Computed values

Compound; Space group; Case; Method; Remark; Calculated bandgap [eV]; experiment
Mg2LaZn2Sn2; R-3m; (11-20) surface, 11.7 Å film; HSE06; -; 0.00; -
ScCr2Ga4(101) surface; I4/mmm; t_film = 7.8 Å; PBEsol; doubtful; 0.00; -
AgAuCu4Ga2Te8; Imm2; -; HISS; -; 0.00; -
Mg2Sn2GeO8; C2; -; evGW0@r²SCAN; -; 5.18; -
CsCl-type USb(110) surface; -; t_film = 10.4 Å; HSE06; -; 0.00; bulk USb (NaCl type, Fm-3m): band gap = 0 eV (metallic, no gap)
K2HfZrO6; Cm; -; RS-DDH; -; 6.17; -
TiTaW2(010) surface; Imm2; t_film = 6.8 Å; WC; -; 0.00; -
InAlO3(11-20) surface; R3c; t_film = 10.3 Å; HISS; -; 4.39; -
BiSbSeTe2; Cm; two-dimensional (2D) nanosheet, 1L; HISS; -; 1.24; -
Co2CuSn4; R-3m; (10-11) surface, 7.0 Å film; PBEsol+DMFT; -; 0.00; -
Pd5Ag4(100) surface; I4/mmm; t_film = 12.6 Å; HSE06; -; 0.00; -
Sr3Ga4(100) surface; Immm; t_film = 8.6 Å; HSE06; -; 0.00; -